DFT results

Crystal	Space group	Method	Remark	Formation energy [eV/atom]
tetragonal Hf2Au	I4/mmm, no. 139	PBEsol	-	-0.46
tetragonal SrFeO2	P4/mmm, no. 123	PBEsol	-	-1.50
tetragonal Zn2BTaAs4	I-4, no. 82	PBEsol	-	0.11
orthorhombic GdZn3	Pmmm, no. 47	MACE-MPA-0 (machine-learned potential)	not the ground state	-0.20